Relaxed structures from a DFT study of interstitial B at the Lomer edge dislocation in C (Fd-3m)

They can include metastable forms and reference structures, such as a clean host or a free molecule. Learned potentials proposed many of the starting structures, and made any amorphous part.

The defect in the dipole's cell (BC560, charge -2, net moment 1 μB), relaxed in r2SCAN:
561
Lattice="12.608 -12.6352 -1.2587 12.6073 12.6352 1.2585 0 0 10.0687" pbc="T T T"
C 12.617 -11.274 -0.005
C 13.988 -10.375 -0.004
C 11.472 -10.343 -0.005
C 12.908 -7.665 -0.002
C 15.452 -7.672 -0.005
C 7.971 -7.586 0.001
C 10.43 -7.645 -0.001
C 9.217 -6.755 0.001
C 11.68 -6.765 -0.001
C 14.189 -6.761 -0.002
C 16.762 -6.756 -0.007
C 5.485 -4.238 0
C 7.958 -4.239 0
C 10.384 -4.139 0.001
C 12.842 -4.067 0.002
C 20.779 -4.078 -0.02
C 15.391 -4.012 0.005
C 18.08 -3.954 -0.021
C 6.721 -3.438 0
C 4.319 -3.308 -0.001
C 9.123 -3.31 0.001
C 11.532 -3.19 0.002
C 14.018 -3.131 0.006
C 19.626 -3.137 -0.049
C 16.582 -3.03 0.013
C 7.513 -0.85 -0.001
C 5.922 -0.849 -0.002
C 1.005 -0.47 -0.005
C 3.507 -0.542 -0.003
C 9.922 -0.541 0.001
C 12.41 -0.457 0.005
C 14.895 -0.379 0.015
C 23.704 -0.429 -0.01
C 21.143 -0.331 -0.021
C 17.284 -0.149 0.079
C 19.647 -2.073 1.04
C 16.762 -5.823 1.249
C 19.357 -5.839 1.248
C 18.059 -4.867 1.24
C 22.188 -2.196 1.239
C 23.574 -1.32 1.248
C 21.006 -1.239 1.209
C 6.738 5.856 1.249
C 10.71 8.582 1.249
C 9.52 9.515 1.243
C 12.479 -12.162 1.253
C 11.56 -9.45 1.255
C 14.071 -9.478 1.255
C 12.867 -8.562 1.256
C 15.419 -8.587 1.254
C 10.393 -8.518 1.257
C 6.722 -5.911 1.26
C 9.217 -5.906 1.26
C 11.678 -5.881 1.259
C 14.186 -5.852 1.259
C 5.473 -5.074 1.26
C 7.971 -5.076 1.26
C 10.425 -5.01 1.26
C 12.895 -4.964 1.26
C 15.437 -4.924 1.259
C 6.718 -2.629 1.258
C 4.383 -2.441 1.257
C 9.053 -2.443 1.259
C 11.431 -2.294 1.262
C 13.899 -2.232 1.266
C 16.436 -2.11 1.272
C 5.636 -1.677 1.257
C 7.799 -1.678 1.258
C 3.327 -1.433 1.256
C 10.104 -1.433 1.26
C 12.551 -1.35 1.264
C 15.028 -1.288 1.269
C 17.375 -1.003 1.281
C 5.173 1.196 1.255
C 8.262 1.193 1.257
C 2.543 1.317 1.254
C 10.884 1.318 1.26
C 13.402 1.383 1.267
C 22.745 1.421 1.251
C 15.838 1.494 1.29
C 20.395 1.637 1.255
C 18.21 1.679 1.273
C 6.719 2.081 1.255
C 3.981 2.195 1.254
C 9.457 2.187 1.257
C 12.049 2.263 1.262
C 14.536 2.334 1.276
C 21.665 2.41 1.255
C 16.949 2.453 1.273
C 19.316 2.605 1.261
C 5.435 4.921 1.252
C 8.027 4.906 1.252
C 10.614 4.94 1.255
C 13.14 4.974 1.26
C 15.612 5.006 1.263
C 18.075 5.057 1.262
C 9.326 5.837 1.251
C 11.874 5.862 1.255
C 14.369 5.878 1.259
C 16.831 5.889 1.261
C 19.328 5.888 1.26
C 15.668 8.498 1.257
C 13.221 8.56 1.254
C 14.519 9.442 1.255
C 12.041 9.479 1.251
C 19.374 -2.932 2.435
C 12.616 -11.274 2.512
C 13.987 -10.375 2.513
C 11.471 -10.343 2.512
C 12.908 -7.665 2.516
C 15.452 -7.67 2.513
C 7.971 -7.586 2.519
C 10.429 -7.646 2.517
C 9.217 -6.755 2.518
C 11.68 -6.765 2.517
C 14.189 -6.761 2.516
C 16.761 -6.753 2.51
C 5.484 -4.237 2.518
C 7.958 -4.239 2.518
C 10.386 -4.138 2.519
C 12.846 -4.067 2.521
C 15.397 -4.009 2.518
C 20.688 -3.967 2.484
C 18.033 -3.903 2.475
C 6.721 -3.438 2.517
C 4.317 -3.308 2.516
C 9.124 -3.31 2.518
C 11.536 -3.19 2.52
C 14.028 -3.133 2.521
C 22.065 -3.095 2.499
C 16.611 -3.039 2.509
C 5.922 -0.849 2.516
C 7.514 -0.85 2.517
C 0.999 -0.47 2.512
C 3.505 -0.542 2.514
C 9.926 -0.542 2.518
C 12.421 -0.459 2.523
C 14.928 -0.389 2.535
C 23.687 -0.429 2.508
C 17.48 -0.27 2.527
C 21.079 -0.34 2.492
C 5.004 0.316 2.514
C 8.43 0.314 2.516
C 2.403 0.43 2.513
C 11.025 0.432 2.52
C 13.541 0.492 2.527
C 22.568 0.531 2.506
C 18.476 0.836 2.519
C 20.109 0.803 2.506
C 6.721 3.008 2.513
C 4.047 3.102 2.513
C 9.395 3.092 2.515
C 11.971 3.156 2.519
C 14.46 3.216 2.528
C 16.9 3.31 2.528
C 21.733 3.281 2.516
C 19.322 3.413 2.521
C 5.413 3.987 2.511
C 8.037 3.975 2.512
C 10.64 4.031 2.515
C 13.172 4.084 2.521
C 15.639 4.14 2.524
C 18.084 4.221 2.522
C 20.564 4.212 2.519
C 16.834 6.735 2.519
C 9.337 6.758 2.517
C 11.883 6.766 2.515
C 14.377 6.758 2.518
C 15.627 7.628 2.517
C 8.085 7.694 2.508
C 10.647 7.676 2.512
C 13.166 7.665 2.515
C 14.606 10.338 2.514
C 12.122 10.38 2.51
C 13.474 11.275 2.512
C 16.009 0.615 2.562
C 19.389 -2.053 3.737
C 12.478 -12.162 3.768
C 11.559 -9.451 3.772
C 14.071 -9.478 3.772
C 12.867 -8.562 3.773
C 15.419 -8.585 3.772
C 10.392 -8.519 3.775
C 6.722 -5.911 3.777
C 9.217 -5.906 3.777
C 11.679 -5.881 3.777
C 14.188 -5.851 3.776
C 16.763 -5.815 3.767
C 19.347 -5.822 3.759
C 5.472 -5.074 3.776
C 7.972 -5.076 3.777
C 10.426 -5.01 3.777
C 12.896 -4.965 3.778
C 15.44 -4.921 3.776
C 18.054 -4.848 3.76
C 6.719 -2.628 3.775
C 4.381 -2.44 3.774
C 9.057 -2.442 3.776
C 11.445 -2.295 3.779
C 13.945 -2.238 3.782
C 16.552 -2.158 3.783
C 22.118 -2.193 3.758
C 5.636 -1.677 3.775
C 7.801 -1.678 3.775
C 3.324 -1.432 3.773
C 10.111 -1.433 3.777
C 12.572 -1.35 3.78
C 15.089 -1.28 3.785
C 23.546 -1.314 3.765
C 20.912 -1.204 3.753
C 17.694 -1.144 3.786
C 5.173 1.196 3.772
C 8.262 1.193 3.774
C 2.542 1.317 3.772
C 10.886 1.317 3.777
C 13.406 1.381 3.784
C 22.741 1.419 3.768
C 15.849 1.48 3.795
C 20.397 1.635 3.774
C 18.215 1.662 3.783
C 6.718 2.082 3.772
C 3.981 2.195 3.772
C 9.457 2.187 3.774
C 12.051 2.261 3.779
C 14.541 2.33 3.79
C 16.956 2.443 3.786
C 21.664 2.409 3.773
C 19.315 2.598 3.779
C 5.433 4.925 3.769
C 8.024 4.91 3.769
C 10.614 4.941 3.773
C 13.14 4.974 3.778
C 15.613 5.005 3.781
C 18.076 5.056 3.78
C 9.324 5.841 3.769
C 6.733 5.863 3.766
C 11.873 5.862 3.774
C 14.369 5.877 3.777
C 16.831 5.888 3.779
C 19.328 5.888 3.778
C 15.664 8.499 3.775
C 10.677 8.593 3.767
C 13.209 8.562 3.772
C 14.512 9.443 3.773
C 12.021 9.484 3.769
C 12.617 -11.274 5.028
C 13.988 -10.375 5.029
C 11.471 -10.344 5.029
C 12.909 -7.664 5.033
C 15.452 -7.669 5.03
C 7.971 -7.587 5.036
C 10.429 -7.646 5.034
C 9.217 -6.756 5.035
C 11.68 -6.765 5.034
C 14.19 -6.759 5.033
C 16.763 -6.75 5.029
C 5.485 -4.237 5.034
C 7.959 -4.239 5.035
C 10.388 -4.138 5.035
C 12.852 -4.066 5.036
C 15.407 -4.008 5.039
C 20.692 -3.989 4.996
C 18.047 -3.919 5.036
C 6.721 -3.438 5.034
C 4.316 -3.308 5.033
C 9.126 -3.31 5.035
C 11.54 -3.19 5.036
C 14.039 -3.133 5.039
C 22.064 -3.101 5.013
C 16.633 -3.045 5.047
C 19.422 -2.983 5.016
C 5.922 -0.849 5.033
C 7.515 -0.85 5.033
C 0.998 -0.47 5.028
C 3.505 -0.542 5.031
C 9.929 -0.543 5.035
C 12.428 -0.461 5.038
C 14.945 -0.398 5.042
C 23.685 -0.43 5.024
C 21.078 -0.337 5.023
C 5.004 0.316 5.031
C 8.431 0.314 5.033
C 2.403 0.43 5.03
C 11.028 0.431 5.035
C 13.548 0.49 5.04
C 22.565 0.53 5.025
C 16.033 0.592 5.036
C 18.488 0.834 5.048
C 20.111 0.805 5.04
C 6.721 3.009 5.029
C 4.047 3.103 5.03
C 9.395 3.093 5.031
C 11.972 3.156 5.035
C 14.465 3.211 5.042
C 16.904 3.304 5.042
C 21.733 3.279 5.034
C 19.322 3.409 5.039
C 5.413 3.989 5.028
C 8.035 3.978 5.028
C 10.64 4.032 5.031
C 13.174 4.081 5.038
C 15.642 4.136 5.04
C 18.085 4.218 5.039
C 20.563 4.209 5.036
C 16.834 6.735 5.036
C 9.323 6.775 5.016
C 11.878 6.769 5.028
C 14.374 6.758 5.033
C 15.626 7.629 5.034
C 8.055 7.73 5.007
C 10.636 7.682 5.022
C 13.161 7.666 5.03
C 14.6 10.338 5.03
C 12.1 10.38 5.026
C 13.465 11.276 5.028
C 17.516 -0.283 5.067
C 12.483 -12.163 6.285
C 11.56 -9.45 6.289
C 14.071 -9.478 6.288
C 12.868 -8.562 6.29
C 15.419 -8.586 6.288
C 10.392 -8.519 6.292
C 6.722 -5.911 6.294
C 9.217 -5.906 6.293
C 11.68 -5.88 6.293
C 14.19 -5.849 6.294
C 16.765 -5.819 6.291
C 19.353 -5.832 6.282
C 5.473 -5.074 6.293
C 7.972 -5.076 6.293
C 10.427 -5.01 6.294
C 12.898 -4.964 6.294
C 15.445 -4.919 6.296
C 18.058 -4.858 6.29
C 6.72 -2.628 6.292
C 4.383 -2.441 6.291
C 9.056 -2.442 6.293
C 11.441 -2.294 6.295
C 13.927 -2.235 6.298
C 22.167 -2.196 6.274
C 16.503 -2.126 6.309
C 19.629 -2.14 6.275
C 5.637 -1.677 6.291
C 7.801 -1.678 6.292
C 3.326 -1.432 6.289
C 10.11 -1.433 6.293
C 12.566 -1.351 6.296
C 15.066 -1.288 6.302
C 23.566 -1.32 6.28
C 20.958 -1.25 6.274
C 17.528 -1.067 6.335
C 5.173 1.196 6.289
C 8.263 1.193 6.29
C 2.543 1.317 6.288
C 10.888 1.317 6.293
C 13.411 1.377 6.297
C 22.743 1.418 6.286
C 15.869 1.464 6.304
C 20.398 1.632 6.3
C 18.219 1.663 6.306
C 6.718 2.082 6.288
C 3.981 2.195 6.288
C 9.458 2.187 6.29
C 12.053 2.261 6.293
C 14.55 2.32 6.299
C 16.96 2.44 6.302
C 21.665 2.407 6.294
C 19.318 2.597 6.302
C 5.433 4.927 6.285
C 8.023 4.913 6.283
C 10.611 4.944 6.284
C 13.139 4.975 6.291
C 15.613 5.004 6.295
C 18.076 5.055 6.296
C 9.318 5.848 6.278
C 6.731 5.868 6.282
C 11.871 5.863 6.287
C 14.369 5.877 6.292
C 16.831 5.888 6.295
C 19.328 5.887 6.295
C 15.664 8.499 6.291
C 10.676 8.593 6.277
C 13.208 8.562 6.286
C 14.511 9.443 6.288
C 12.019 9.483 6.283
C 12.618 -11.274 7.545
C 13.988 -10.375 7.547
C 11.473 -10.343 7.545
C 12.909 -7.665 7.549
C 15.452 -7.671 7.547
C 14.19 -6.76 7.55
C 16.762 -6.755 7.546
C 20.732 -4.027 7.524
C 4.319 -3.308 7.55
C 22.104 -3.112 7.53
C 19.519 -3.013 7.508
C 5.922 -0.849 7.549
C 1.004 -0.47 7.545
C 3.507 -0.542 7.547
C 21.107 -0.352 7.538
C 23.699 -0.431 7.54
C 5.004 0.316 7.548
C 8.431 0.314 7.55
C 2.404 0.43 7.546
C 22.573 0.526 7.541
C 6.721 3.009 7.545
C 4.047 3.102 7.546
C 9.395 3.092 7.546
C 11.972 3.156 7.549
C 5.413 3.988 7.545
C 8.036 3.977 7.543
C 10.64 4.032 7.545
C 13.173 4.081 7.549
C 9.329 6.767 7.531
C 11.88 6.767 7.542
C 14.376 6.758 7.549
C 15.627 7.628 7.55
C 8.07 7.71 7.526
C 10.641 7.679 7.536
C 13.164 7.665 7.545
C 14.605 10.338 7.546
C 12.116 10.38 7.541
C 13.472 11.275 7.544
C 7.971 -7.586 7.553
C 10.43 -7.645 7.551
C 9.217 -6.755 7.552
C 11.68 -6.765 7.551
C 5.485 -4.238 7.551
C 7.959 -4.239 7.552
C 10.387 -4.138 7.552
C 12.848 -4.066 7.554
C 15.406 -4.004 7.559
C 18.066 -3.913 7.55
C 6.721 -3.438 7.551
C 9.125 -3.31 7.552
C 11.537 -3.19 7.553
C 14.03 -3.131 7.557
C 16.623 -3.022 7.568
C 7.515 -0.85 7.55
C 9.926 -0.542 7.551
C 12.421 -0.46 7.554
C 14.927 -0.393 7.562
C 17.453 -0.251 7.589
C 11.026 0.431 7.552
C 13.543 0.491 7.557
C 16.022 0.599 7.576
C 18.472 0.831 7.57
C 20.111 0.786 7.56
C 14.464 3.211 7.553
C 16.901 3.307 7.558
C 21.733 3.279 7.552
C 19.321 3.41 7.557
C 15.641 4.138 7.554
C 18.083 4.219 7.556
C 20.563 4.21 7.554
C 16.834 6.735 7.552
C 12.484 -12.163 8.804
C 11.56 -9.45 8.806
C 14.071 -9.479 8.806
C 12.868 -8.563 8.807
C 15.418 -8.587 8.806
C 10.393 -8.518 8.808
C 6.722 -5.911 8.811
C 9.217 -5.906 8.81
C 11.678 -5.881 8.81
C 14.188 -5.851 8.809
C 16.765 -5.823 8.804
C 19.364 -5.846 8.796
C 5.473 -5.074 8.81
C 7.971 -5.076 8.811
C 10.425 -5.01 8.811
C 12.895 -4.964 8.811
C 15.441 -4.922 8.811
C 18.068 -4.868 8.796
C 6.719 -2.629 8.809
C 4.384 -2.441 8.808
C 9.054 -2.442 8.81
C 11.435 -2.294 8.812
C 13.912 -2.233 8.817
C 19.781 -2.218 8.777
C 22.231 -2.203 8.792
C 16.445 -2.12 8.845
C 5.637 -1.677 8.808
C 7.8 -1.678 8.809
C 3.329 -1.433 8.807
C 10.106 -1.432 8.811
C 12.557 -1.35 8.814
C 15.044 -1.281 8.823
C 21.063 -1.26 8.79
C 23.591 -1.325 8.798
C 5.173 1.196 8.806
C 8.262 1.193 8.807
C 2.544 1.317 8.805
C 10.884 1.318 8.81
C 13.401 1.383 8.814
C 22.747 1.42 8.801
C 15.835 1.493 8.823
C 20.393 1.629 8.813
C 18.208 1.669 8.823
C 6.719 2.081 8.805
C 3.981 2.195 8.805
C 9.457 2.187 8.807
C 12.049 2.262 8.81
C 14.536 2.333 8.814
C 16.949 2.449 8.819
C 21.663 2.406 8.809
C 19.314 2.598 8.817
C 5.435 4.922 8.803
C 8.027 4.906 8.8
C 10.615 4.94 8.8
C 13.141 4.973 8.808
C 15.613 5.005 8.812
C 18.075 5.056 8.813
C 9.327 5.837 8.794
C 6.737 5.857 8.799
C 11.875 5.861 8.803
C 14.37 5.877 8.809
C 16.831 5.888 8.811
C 19.328 5.888 8.811
C 15.667 8.499 8.808
C 10.697 8.585 8.794
C 13.217 8.56 8.803
C 14.517 9.443 8.805
C 12.035 9.48 8.799
C 17.475 -1.03 8.941
B 18.784 -1.519 9.621
C 8.103 7.673 10.042
C 5.004 0.315 10.065
C 8.43 0.313 10.067
C 2.405 0.43 10.064
C 11.022 0.432 10.07
C 13.53 0.493 10.076
C 22.58 0.532 10.056
C 15.968 0.645 10.097
C 18.433 0.85 10.09
C 20.12 0.791 10.068
C 6.722 3.007 10.063
C 4.047 3.101 10.064
C 9.395 3.092 10.065
C 11.971 3.157 10.069
C 14.461 3.215 10.076
C 16.899 3.311 10.077
C 21.733 3.28 10.067
C 19.321 3.414 10.072
C 5.414 3.986 10.062
C 8.038 3.974 10.062
C 10.64 4.032 10.064
C 13.172 4.083 10.07
C 15.639 4.14 10.074
C 18.082 4.222 10.073
C 20.563 4.212 10.069
C 9.344 6.748 10.05
C 16.835 6.735 10.069
C 11.887 6.764 10.061
C 14.378 6.757 10.067
C 15.628 7.628 10.067
C 10.653 7.672 10.056
C 13.169 7.664 10.063
C 14.611 10.338 10.064
C 12.135 10.378 10.06
C 13.48 11.274 10.062
